First-principles data

When the reaction CH3CCH2* → CH2CCH2* + H* on Al/Cu-terminated η2-CuAl(001) (axes b < c < a) is calculated with r2SCAN+rVV10//rev-vdW-DF2 (remark: not checked against measurements), the ΔE$_{r}$ (each adsorbed species calculated separately) is -0.28 eV.